Calculated properties

Q: What does PBEsol give for randomly placed interstitial O atoms in Al3Ti in I4/mmm (D022 structure, 12.0 per 100 lattice sites)?
A: The shortest distance from O to the nearest O is 2.37 Å, the shortest distance from O to the nearest Ti is 2.00 Å, the shortest distance from O to the nearest Al is 1.77 Å, the shortest distance from Ti to the nearest Ti is 3.32 Å, the shortest distance from Ti to the nearest Al is 2.56 Å and the shortest distance from Al to the nearest Al is 2.58 Å.

Task: estimate the PBEsol result for random substitution of nitrogen by oxygen in TaN in P-6m2, No. 187 (11.8 per 100 lattice sites, or 24% of the N sites).
Answer: shortest distance from O to the nearest O 2.79 Å, shortest distance from O to the nearest N 2.84 Å, shortest distance from O to the nearest Ta 2.17 Å, shortest distance from N to the nearest N 2.88 Å, shortest distance from N to the nearest Ta 2.16 Å and shortest distance from Ta to the nearest Ta 2.79 Å

Task: estimate the PBEsol result for randomly placed interstitial O atoms in Rh in Fm-3m (5.8 per 100 lattice sites).
Answer: shortest distance from O to the nearest O 2.64 Å, shortest distance from O to the nearest Rh 1.88 Å and shortest distance from Rh to the nearest Rh 2.42 Å

Task: estimate the PBEsol result for randomly placed interstitial O atoms in Ni2Al3 in P-3m1 (6.0 per 100 lattice sites, begun on the site that a DFT search chose) (remark: the interstitials may not be on their most stable site; many interstitials left their starting site; not fully relaxed).
Answer: shortest distance from O to the nearest O 2.48 Å, shortest distance from O to the nearest Ni 1.90 Å, shortest distance from O to the nearest Al 1.74 Å, shortest distance from Ni to the nearest Ni 2.35 Å, shortest distance from Ni to the nearest Al 2.25 Å and shortest distance from Al to the nearest Al 2.59 Å

Task: estimate the PBEsol result for randomly placed interstitial O atoms in NiSi in Pnma (3.1 per 100 lattice sites) (remark: a cell changed shape, which a film might not allow).
Answer: shortest distance from O to the nearest O 2.71 Å, shortest distance from O to the nearest Ni 1.92 Å, shortest distance from O to the nearest Si 1.66 Å, shortest distance from Ni to the nearest Ni 2.43 Å, shortest distance from Ni to the nearest Si 2.15 Å and shortest distance from Si to the nearest Si 2.47 Å

Q: What does PBEsol give for oxygen atoms inserted at random interstitial positions in Ru₂Al₃ in I4/mmm, No. 139 (6.0 per 100 lattice sites) (remark: a cell changed shape, which a film might not allow)?
A: The shortest distance from O to the nearest O is 2.47 Å, the shortest distance from O to the nearest Ru is 2.02 Å, the shortest distance from O to the nearest Al is 1.73 Å, the shortest distance from Ru to the nearest Ru is 2.34 Å, the shortest distance from Ru to the nearest Al is 2.38 Å and the shortest distance from Al to the nearest Al is 2.52 Å.

Task: estimate the PBEsol result for randomly placed interstitial O atoms in Ta in Im-3m (12.0 per 100 lattice sites).
Answer: shortest distance from O to the nearest O 2.37 Å, shortest distance from O to the nearest Ta 1.94 Å and shortest distance from Ta to the nearest Ta 2.58 Å

Q: What does PBEsol give for random substitution of nitrogen by oxygen in HfN in Fm-3m, No. 225 (12.0 per 100 lattice sites, or 24% of the N sites)?
A: The shortest distance from O to the nearest O is 2.96 Å, the shortest distance from O to the nearest N is 2.98 Å, the shortest distance from O to the nearest Hf is 2.20 Å, the shortest distance from N to the nearest N is 3.11 Å, the shortest distance from N to the nearest Hf is 2.14 Å and the shortest distance from Hf to the nearest Hf is 2.96 Å.

Task: estimate the PBEsol result for oxygen atoms inserted at random interstitial positions in W in Im-3m, No. 229 (12.0 per 100 lattice sites) (remark: not fully relaxed).
Answer: shortest distance from O to the nearest O 2.18 Å, shortest distance from O to the nearest W 1.94 Å and shortest distance from W to the nearest W 2.44 Å

Q: What does PBEsol give for oxygen atoms inserted at random interstitial positions in Al₃Zr in I4/mmm, No. 139 (D023 structure, 12.0 per 100 lattice sites)?
A: The shortest distance from O to the nearest O is 2.58 Å, the shortest distance from O to the nearest Zr is 2.15 Å, the shortest distance from O to the nearest Al is 1.80 Å, the shortest distance from Zr to the nearest Zr is 3.74 Å, the shortest distance from Zr to the nearest Al is 2.75 Å and the shortest distance from Al to the nearest Al is 2.60 Å.

Q: What does PBEsol give for oxygen atoms inserted at random interstitial positions in Co in P6₃/mmc, No. 194 (6.2 per 100 lattice sites, begun with parallel moments)?
A: The shortest distance from O to the nearest O is 2.41 Å, the shortest distance from O to the nearest Co is 1.86 Å and the shortest distance from Co to the nearest Co is 2.24 Å.

Q: What does PBEsol give for amorphous Rh65O35 (melt-quenched) (remark: a learned potential made the glass)?
A: The shortest distance from O to the nearest O is 2.40 Å, the shortest distance from O to the nearest Rh is 1.87 Å and the shortest distance from Rh to the nearest Rh is 2.41 Å.

Task: estimate the PBEsol result for amorphous Ru65O35 (melt-quenched) (remark: not fully relaxed; a learned potential made the glass).
Answer: shortest distance from O to the nearest O 2.31 Å, shortest distance from O to the nearest Ru 1.79 Å and shortest distance from Ru to the nearest Ru 2.36 Å

Q: What does PBEsol give for amorphous W80O20 (melt-quenched) (remark: a learned potential made the glass)?
A: The shortest distance from O to the nearest O is 2.28 Å, the shortest distance from O to the nearest W is 1.85 Å and the shortest distance from W to the nearest W is 2.42 Å.

Task: estimate the PBEsol result for oxygen atoms inserted at random interstitial positions in NiSi₂ in Fm-3m, No. 225 (12.1 per 100 lattice sites) (remark: many defects may have changed form on relaxing; not fully relaxed).
Answer: shortest distance from O to the nearest O 2.41 Å, shortest distance from O to the nearest Ni 1.88 Å, shortest distance from O to the nearest Si 1.64 Å, shortest distance from Ni to the nearest Ni 2.84 Å, shortest distance from Ni to the nearest Si 2.11 Å and shortest distance from Si to the nearest Si 2.30 Å